Calculated properties

YGeO$_{2}$(AsO$_{4}$) (space group P2$_{1}$/m), (2 0 1) surface plane | r2SCAN (remark: perhaps lowered by a distortion) | surface energy 0.8 J/m²